First-principles data

The band of the As-H stretch of AsH2 bonded to Si (the higher in wavenumber of 2 such; one mode per cell) at the reacting site after the step AsH3(g) → AsH2* + H* (at the two atoms of one dimer (bare Si and bare Ge)) on clean Si(001)-2×1 (2.4 nm² cell) was studied in GGA-PBEsol (remark: the product may have lower forms), where its band position (harmonic approximation) equals 2065 cm^-1.
C on Si's site next to Hf on Si's site in alpha-quartz SiO2 (P3221) (charge +1, C1 symmetry, local vibrational mode: the 2nd highest of 2) was studied in r2SCAN meta-GGA (remark: its lab check passed, but had no case like this), where its harmonic wavenumber ν̃ equals 1466 cm^-1 and its harmonic wavenumber ν̃ with the defect's carbon-12 atom replaced by carbon-13 equals 1427 cm^-1.